{"compound": "gaseous SiCl3(NCO)", "system": "name: trichloro(isocyanato)silane", "method": "ωB97X-D3(BJ)", "Si-Cl distance (center to ligand) [Å]": 2.021, "Si-N distance [Å]": 1.686, "Cl-Si-Cl angle [degrees]": 109, "smallest Cl-Si-N angle [degrees]": 109, "largest Cl-Si-N angle [degrees]": 110}
{"compound": "the transition state of the gas-phase silylation SiH2Cl2 + Si2H6 → SiH3SiH2Cl + SiH3Cl", "system": "singlet path", "method": "ωB97X-D3(BJ)", "Si-Cl distance (forming bond) [Å]": 2.50, "Si-Cl Mayer bond order (forming bond)": 0.45}
{"compound": "transition state for the gas-phase abstraction reaction SiCl₄ + SiH₃ → SiCl₃ + SiH₃Cl", "system": "doublet path", "method": "ωB97X-D3(BJ)", "Si-Cl distance (breaking bond) [Å]": 2.30, "Si-Cl Mayer bond order (breaking bond)": 0.77, "Si-Cl distance (forming bond) [Å]": 2.38, "Si-Cl Mayer bond order (forming bond)": 0.59}
{"compound": "first transition state in the aqueous cleavage of the Si-Cl bond of Si(OSiH3)2(OH)-Cl (a cluster model of SiO2 with leftover Cl) by F⁻", "system": "3 further explicit waters, etchant at 1 mol/L, associative path; at this point: Si-F forms", "method": "B3LYP-D4/C-PCM", "Si-Cl distance (bond to the leaving group) [Å]": 2.141, "magnitude of the imaginary frequency [cm-1]": 135, "Si-F distance (forming bond) [Å]": 2.273, "angle between the forming bond and the bond to the leaving group [degrees]": 178}
{"compound": "reactant complex of the gas-phase ligand exchange CuCl + SiH3N(CH3)2 → Cu(N(CH3)2) + SiH3Cl", "system": "singlet", "method": "ωB97X-D3(BJ)", "Si-Cl distance (bond that the reaction forms) [Å]": 4.66, "Si-Cl Mayer bond order (bond that the reaction forms)": 0.00}
{"compound": "reactant-side complex (gas-phase ligand exchange, PtCl₂(CO)₂ + SiH₂I₂ → PtClI(CO)₂ + SiH₂ClI)", "system": "singlet", "method": "ωB97X-D3(BJ)", "Si-Cl distance (bond that the reaction forms) [Å]": 4.06, "Si-Cl Mayer bond order (bond that the reaction forms)": 0.00}
{"compound": "reactant complex for the gas-phase reaction of SiCl₃(CH₂CH₂CH₃) with SiF(OH)(OSiH₃)₂ to give SiCl₂(CH₂CH₂CH₃)(OSiF(OSiH₃)₂) and HCl", "system": "singlet; second reactant: a molecular model of a silanol beside a fluoride; surface modeled: silica", "method": "ωB97X-D3(BJ)", "Si-Cl distance (bond that the reaction breaks) [Å]": 2.05, "Si-Cl Mayer bond order (bond that the reaction breaks)": 1.16, "H-O distance (bond that the reaction breaks) [Å]": 0.96, "H-O Mayer bond order (bond that the reaction breaks)": 0.92, "Si-O distance (bond that the reaction forms) [Å]": 3.56, "Si-O Mayer bond order (bond that the reaction forms)": 0.02}
{"compound": "gas-phase TS for protolytic formation of SiH₂ClI from SiH₂Cl₂ and HI with release of HCl", "system": "singlet path", "method": "ωB97X-D3(BJ)", "Si-Cl distance (breaking bond) [Å]": 2.37, "Si-Cl Mayer bond order (breaking bond)": 0.61, "H-I distance (breaking bond) [Å]": 2.23, "H-I Mayer bond order (breaking bond)": 0.21, "Si-I distance (forming bond) [Å]": 2.72, "Si-I Mayer bond order (forming bond)": 0.74}
{"compound": "the gas-phase abstraction VCl4 + SiH3 → VCl3 + SiH3Cl", "method": "ωB97X-D3(BJ)", "Si-Cl distance (new bond in the second product) [Å]": 2.05, "Si-Cl Mayer bond order (new bond in the second product)": 1.13, "Hirshfeld charge on the Si in the second product [e]": 0.34}
{"compound": "MoOCl₄ + SiH(CH₃)₃ → MoH(O)Cl₃ + SiCl(CH₃)₃ ligand-exchange transition state in the gas phase", "system": "singlet path", "method": "ωB97X-D3(BJ)", "Si-Cl distance (forming bond) [Å]": 2.62, "Si-Cl Mayer bond order (forming bond)": 0.37}
{"compound": "the second transition state in the aqueous cleavage of the Si-Cl bond of SiCl3-Cl by OH⁻", "system": "3 further explicit waters, etchant at 1 mol/L, associative path; at this point: Si-Cl breaks", "method": "B3LYP-D4/C-PCM", "Si-Cl distance (bond to the leaving group) [Å]": 2.473, "magnitude of the imaginary frequency [cm-1]": 40}
{"compound": "pre-reaction adduct of MoOCl₄ with the OSiH₂OSiH₂OSiH₂ ring en route to MoO(OSiH₂OSiH₂OSiH₂Cl)Cl₃ in the gas phase", "system": "singlet; second reactant: a molecular model of a siloxane ring of three Si; surface modeled: silica", "method": "ωB97X-D3(BJ)", "Si-Cl distance (bond that the reaction forms) [Å]": 3.11, "Si-Cl Mayer bond order (bond that the reaction forms)": 0.07}